Computed values

We ran ωB97M(2)//PBE0-D3(BJ) on the gas-phase reaction SiMe3(NC4H8) → SiMe2(NC4H8) + Me (NC4H8: pyrrolidino) and found that its bond dissociation enthalpy at 298 K is 385.3 kJ/mol.
We ran r2SCAN+rVV10 on a freestanding (010)-oriented Hf0.5Zr0.5O2 thin film 4 cation layers thick, cut from the ferroelectric orthorhombic Pca2_1 phase (polar axis c, Hf and Zr in alternate planes, in-plane lattice relaxed, with areas as cut, bare) (remark: not checked against measurements) and found that its E_surf (mean of both faces) is 2.15 J/m2, its total energy relative to the bulk m-phase (P21/c) is 931.6 meV per cation, its E_rel of the parent crystal (reference: bulk monoclinic P21/c) is 38.7 meV per cation and its absolute value of the vacuum-level discontinuity across the film is 0.00 eV.
We ran HSE06 on r2SCAN+rVV10 geometries on a Pbcn ZrO2 (010) slab in vacuum (4 cation layers) (indexed on a 5.0 × 5.6 × 5.2 Å cell, bare) (remark: this method missed its lab check; the Pbcn crystal isn't quite a minimum; it may have no barrier to the lower form; only metastable; the k-mesh can miss a band edge) and found that its ionization energy (IE) from the bulk VBM to the mean vacuum level of the two faces is 5.83 eV.
We ran rev-vdW-DF2 on the band of the O-H stretch of OH bonded to two Al (the lower in wavenumber of 2 such; one mode per cell) at the reacting site before the step O-H* + SiMe2(NMe2)2 → O-SiMe2(NMe2)* + HNMe2 on α-Al2O3(0001) (hydroxylated, bridging OH: 15.3 nm⁻²) (1.4 nm² cell) (remark: such values missed their lab check in r2SCAN+rVV10) and found that its ν̃_harm is 3672 cm-1.